DFT results

* a-InGaZnO (In:Ga:Zn = 5:1:3), Zn atom (bonded to 4 O and 1 H; to 4 O without the defect; 1.94 Å from the defect) at interstitial H (charge -1; as H on metal; nearest metals Zn at 1.7 Å, Zn at 1.8 Å, Zn at 1.9 Å, In at 3.3 Å and In at 3.3 Å): r2SCAN meta-GGA (remark: not checked against measurements; a learned potential made the glass; usually not the lowest form at this charge; without the cell's charged background, about 0.2 eV higher per unit of positive charge; with the core hole its sign may differ) initial-state chemical shift of the Zn 1s binding energy from its mean in the defect-free film -0.02 eV, ΔE_B(Zn 1s, initial state) with respect to the same site in the defect-free cell 0.11 eV
* amorphous InGaZnO₄ (a-InGaZnO₄), Zn atom (bonded to 4 O; 3.50 Å from the defect) at interstitial H (charge -1; as H on metal; nearest metals Zn at 1.7 Å, Zn at 1.7 Å, Ga at 2.2 Å, In at 2.8 Å and In at 3.0 Å): r2SCAN meta-GGA (remark: not checked against measurements; a learned potential made the glass; usually not the lowest form at this charge; without the cell's charged background, about 0.2 eV higher per unit of positive charge; with the core hole its sign may differ) initial-state chemical shift of the Zn 1s binding energy from its mean in the defect-free film -0.17 eV, ΔE_B(Zn 1s, initial state) with respect to the same site in the defect-free cell -0.07 eV